DFT results

interstitial O near the interface of SiO2 on the polar faces of Al0.25Ga0.75N, 0.5 Å into the amorphous SiO2 from interface 2, the N face, (000-1), of Al0.25Ga0.75N against SiO2, bonded to 1 Ga + 1 Si at charge +2, bonded to 1 Ga + 1 Si at charge -2 / DFT-HSE06 (remark: one site in one model; includes a wider rearrangement of the stack; the defect moves or rebonds away from this site; an unsure charge correction; its depth differs with its charge; this method missed its lab check) / Fermi level position above the Al0.25Ga0.75N VBM where the stable charge state changes between 0 and -2 2.31 eV / energy from the 0/-2 defect transition level up to the Al0.25Ga0.75N CBM 1.41 eV / (0/-2) charge transition level above the VBM of amorphous SiO2 3.16 eV / CTL (0/-2) depth below the a-SiO2 CBM 4.31 eV
V_Ga near the Si3N4/Al0.25Ga0.75N interface on the polar faces of Al0.25Ga0.75N, interface 1, metal-polar (0001) surface of Al0.25Ga0.75N adjoining Si3N4: site 0.7 Å within Al0.25Ga0.75N, bonded to 4 N / DFT-HSE06 (remark: one site in one model; this method missed its lab check) / Fermi level position above the Al0.25Ga0.75N VBM where the stable charge state changes between -1 and -2 2.28 eV / energy from the -1/-2 defect transition level up to the Al0.25Ga0.75N CBM 1.44 eV / (-1/-2) charge transition level above the VBM of amorphous Si3N4 1.54 eV / CTL (-1/-2) depth below the a-Si3N4 CBM 2.90 eV / Fermi level position above the Al0.25Ga0.75N VBM where the stable charge state changes between -2 and -3 2.83 eV / energy from the -2/-3 defect transition level up to the Al0.25Ga0.75N CBM 0.89 eV
an N vacancy with added 2 H near the interface of Al2O3 on Al0.25Ga0.75N(0001), 1.5 Å into the Al0.25Ga0.75N from interface 1, the Ga face, (0001), of Al0.25Ga0.75N against Al2O3 / DFT-HSE06 (remark: one site in one model; one charge is only metastable; this method missed its lab check) / Fermi level position above the Al0.25Ga0.75N VBM where the stable charge state changes between -1 and -2 4.55 eV / Fermi level position above the Al0.25Ga0.75N VBM where the stable charge state changes between -2 and -3 4.59 eV